Simulation summary

Formula, Symmetry, Method, Calculated band gap [eV]
Cs₂AgVSe₄, "Fddd, No. 70", r²SCAN+rVV10, 1.33
Sc2OI3, C2/m, HSE06 hybrid DFT, 0.84
Ga₂GePo, "I4̄2d, No. 122", HSE06 hybrid DFT, 0.21
LiTl2CrCl6, P-3m1, r²SCAN+U+rVV10, 2.84
CaAuScTe3, Cmcm, HSE06 hybrid DFT, 0.88
Rb₂TlMg₂Br₇, "I4/mmm, No. 139", HSE06 hybrid DFT, 4.56
Ba₂AlAmO₅, "P2₁, No. 4", HSE06 hybrid DFT, 2.72
RaFe₂CmO₅, "P4/mmm, No. 123", r²SCAN+U, 0.00
YSc₃O₆, "P2₁/m, No. 11", GW (G0W0 from r²SCAN), 4.91
SrHfP₂, "R3̄m, No. 166", HSE06 hybrid DFT, 0.00
KCuPO₄·H₂O, "P2₁/c, No. 14", r²SCAN+U, 2.38
Cu₂TiS₃, "P2₁/m, No. 11", HSE06 hybrid DFT, 1.22
MnFeB2, Amm2, r2SCAN meta-GGA, 0.00
Ag₅SbO₅, "C2/m, No. 12", r2SCAN meta-GGA, 0.34
Ni₂BiAs, "Pbcm, No. 57", HSE06 hybrid DFT, 0.00
La6CoRhIr2, R3, r2SCAN meta-GGA, 0.00